4H-SiC (space group P63mc), Cu on Si's site, 4H polytype, charge -2, spin 1/2, on the hexagonal site of Si, about Cs symmetry, nucleus: C with 4 Si at 1.88 to 1.90 Å, 4.76 Å from the atom with the most spin, mean of 4 alike | PBEsol on HSE06 geometries | ¹³C Fermi contact term a: 3.40 MHz | ¹³C anisotropic hyperfine parameter b (A∥ = a + 2b): 1.30 MHz | Voronoi spin population of the atom: 0.011 electrons
C (space group Fd-3m), substitutional Cl (ClC), charge +1, spin 1, about C2v symmetry, nucleus: C with 4 C at 1.48 to 1.56 Å, 1.48 Å from the atom with the most spin, mean of 4 alike | DD-PBE0 on HSE06 geometries | ¹³C Fermi contact term a: -8.30 MHz | ¹³C anisotropic hyperfine parameter b (A∥ = a + 2b): 0.53 MHz | Voronoi spin population of the atom: -0.002 electrons